{"formula": "Y3LuGa2B2", "sg": "Cm", "xc": "SG4", "near-Fermi-level density of states (DOS, window half-width ≈ 0.4 eV) [states/eV per atom]": 0.730}
{"formula": "Sr2Zn3NiSi4N2", "sg": "C222", "xc": "PBEsol", "near-Fermi-level density of states (DOS, window half-width ≈ 0.4 eV) [states/eV per atom]": 0.247, "Hill-averaged shear modulus G_H [GPa]": 49.56, "modulus of elasticity (Hill average) [GPa]": 127.5, "maximum zone-centre phonon frequency ω_max of the modelled cell [cm^-1]": 976.5, "enthalpy of mixing ΔH_mix from the I4/mmm end members SrNi2Si2N and SrZn2Si2N [meV/atom]": -14, "Hill-averaged Poisson ratio": 0.286}
{"formula": "In3Sc6CdMg2", "sg": "C2/m", "case": "biaxially strained by +2.4% in the (100) plane", "xc": "HISS", "near-Fermi-level density of states (DOS, window half-width ≈ 0.4 eV) [states/eV per atom]": 0.529, "strain energy per atom [meV/atom]": 9.603, "mean biaxial stress (tension positive) [GPa]": 2.817}
{"formula": "SnCo2Zr", "sg": "I4/mmm", "xc": "PBEsol", "near-Fermi-level density of states (DOS, window half-width ≈ 0.4 eV) [states/eV per atom]": 0.477, "DOS spin polarization near E_F [%]": 2.99, "maximum site-projected spin moment [Bohr magnetons]": 1.063}
{"formula": "Pt2NbTaS6Se2", "sg": "Cm", "case": "biaxially strained by -1.5% in the (001) plane", "xc": "r²SCAN+D3(BJ)", "near-Fermi-level density of states (DOS, window half-width ≈ 0.4 eV) [states/eV per atom]": 0.366, "strain energy per atom [meV/atom]": 2.848, "mean biaxial stress (tension positive) [GPa]": -1.668}
{"formula": "AlZnPd2", "sg": "Fm-3m", "xc": "HSE06", "near-Fermi-level density of states (DOS, window half-width ≈ 0.4 eV) [states/eV per atom]": 0.320, "maximum zone-centre phonon frequency ω_max of the modelled cell [cm^-1]": 283.7}
{"formula": "RuAgYbSi2", "sg": "F222", "xc": "r²SCAN-L", "near-Fermi-level density of states (DOS, window half-width ≈ 0.4 eV) [states/eV per atom]": 0.564, "enthalpy of mixing ΔH_mix from the I4/mmm end members YbRu2Si2 and YbAg2Si2 [meV/atom]": 131.9}
{"formula": "A15 AuNb3", "xc": "r2SCAN", "near-Fermi-level density of states (DOS, window half-width ≈ 0.4 eV) [states/eV per atom]": 1.138, "Hill-averaged shear modulus G_H [GPa]": 66.10, "modulus of elasticity (Hill average) [GPa]": 178.1, "C11 [GPa]": 355.4, "C12 [GPa]": 113.6, "C44 [GPa]": 43.07}
{"formula": "Ga5Al3N6As2", "sg": "P3m1", "xc": "WC", "near-Fermi-level density of states (DOS, window half-width ≈ 0.4 eV) [states/eV per atom]": 0.141}
{"formula": "Ga3NPSb", "sg": "P1", "xc": "PBEsol", "near-Fermi-level density of states (DOS, window half-width ≈ 0.4 eV) [states/eV per atom]": 0.133}
{"formula": "Au4Ca3SrSb4", "sg": "Fmm2", "xc": "HSE06", "near-Fermi-level density of states (DOS, window half-width ≈ 0.4 eV) [states/eV per atom]": 0.198}
{"formula": "PdNiV8", "sg": "Cmmm", "xc": "HSE06", "near-Fermi-level density of states (DOS, window half-width ≈ 0.4 eV) [states/eV per atom]": 0.861, "maximum zone-centre phonon frequency ω_max of the modelled cell [cm^-1]": 329.5}
{"formula": "Al4NiCuRh6", "sg": "I4/mmm", "case": "-2.25% biaxial (100) strain at constant perpendicular cell length", "xc": "r2SCAN", "near-Fermi-level density of states (DOS, window half-width ≈ 0.4 eV) [states/eV per atom]": 0.481, "DOS spin polarization near E_F [%]": -24.92, "maximum site-projected spin moment [Bohr magnetons]": 1.126, "strain energy per atom [meV/atom]": 22.42, "mean biaxial stress (tension positive) [GPa]": -13.10}
{"formula": "Ti4PtS5Se5", "sg": "P3m1", "xc": "sX-LDA", "near-Fermi-level density of states (DOS, window half-width ≈ 0.4 eV) [states/eV per atom]": 0.164}
{"formula": "ordered W0.8Mo0.2", "sg": "P-1", "xc": "r2SCAN", "near-Fermi-level density of states (DOS, window half-width ≈ 0.4 eV) [states/eV per atom]": 0.464}
{"formula": "MoVN2", "sg": "P312", "xc": "r2SCAN", "near-Fermi-level density of states (DOS, window half-width ≈ 0.4 eV) [states/eV per atom]": 0.460}